{"formula": "HfGeSi4N8", "sg": "P1", "xc": "GGA-PBEsol", "remark": "doubtful", "hole effective mass (harmonic mean over directions) [m_e]": 1.465}
{"formula": "(001) B20 CoSi surface", "sg": "P213, cubic", "case": "4.4 Å film", "xc": "RPBE", "electron work function [eV]": 4.50, "experiment": "CoSi (P213): work function 4.87 eV (polycrystal)"}
{"formula": "(10-10) InNiTh surface", "sg": "P-62m, hexagonal", "case": "6.3 Å film", "xc": "GGA-PBEsol", "electron work function [eV]": 3.10}
{"formula": "SnTiHf4SiGeO16", "sg": "Pmmm, orthorhombic", "xc": "MACE-MPA-0 (machine-learned potential)", "bulk modulus K [GPa]": 200}
{"formula": "Al3Ga3AsSb5", "sg": "P1, triclinic", "case": "germanium substitutional on antimony (Ge_Sb) (site 3 of 5), 1 in 10", "xc": "GGA-PBE", "remark": "doubtful: it includes the strain energy of another functional's geometry", "substitution energy [eV]": 0.74}
{"formula": "SnPbO2", "sg": "P4/nmm, tetragonal", "case": "nanosheet, 2 layers", "xc": "r2SCAN+rVV10", "valence band maximum below the vacuum level [eV]": 3.47}
{"formula": "(001) NbGaO4 surface", "sg": "C2/m, monoclinic", "case": "6.3 Å film", "xc": "CHGNet 0.3.0 (machine-learned potential)", "γ_surf [J/m^2]": 0.38}
{"formula": "GaAl3SbAs3", "sg": "R3m, rhombohedral", "xc": "optB88-vdW", "remark": "doubtful: it includes the strain energy of another functional's geometry", "Al4SbAs3–Ga4SbAs3 mixing energy (P-43m endmembers as reference) [meV/atom]": 2.569}
{"formula": "Li2TeO3", "sg": "C2/c, monoclinic", "case": "nanosheet, 2 layers", "xc": "PBE+D3", "electron affinity [eV]": 2.07}
{"formula": "SnSi3", "sg": "P-4m2", "xc": "r²SCAN", "lattice constant a [angstrom]": 4.033, "c lattice constant [angstrom]": 5.751}
{"formula": "ordered Cd0.5Zn0.5Te", "sg": "P3m1, trigonal", "xc": "GGA-PBE", "lattice constant a [angstrom]": 4.496, "c lattice constant [angstrom]": 7.434, "crystallographic density Dx [g/cm³]": 5.524, "average nearest-neighbor distance [angstrom]": 2.722, "minimum distance between any two atoms [angstrom]": 2.676}
{"formula": "Sn2S3Se", "sg": "Pm", "case": "sheet, 4 layers", "xc": "PBEsol+D3(BJ)", "remark": "doubtful", "valence band maximum below the vacuum level [eV]": 6.28}
{"formula": "GaInSeTe", "sg": "R3m, rhombohedral", "case": "nanosheet, 2 layers", "xc": "HSE06@PBE", "remark": "doubtful", "valence band maximum below the vacuum level [eV]": 5.18}
{"formula": "Ni2SbTe2", "sg": "P63/mmc, hexagonal", "xc": "GGA-PBEsol", "N(E) within ~0.4 eV of EF [states/eV per atom]": 0.558}
{"formula": "MoTiS2Se2", "sg": "P3m1, trigonal", "case": "arsenic substitutional on sulfur (As_S) (next to 3 Mo), 12.5% As", "xc": "rev-vdW-DF2", "N(E) within ~0.4 eV of EF [states/eV per atom]": 0.430}
{"formula": "Sn2ZrGeO8", "sg": "Pm, monoclinic", "xc": "HSE", "calculated band gap [eV]": 3.16}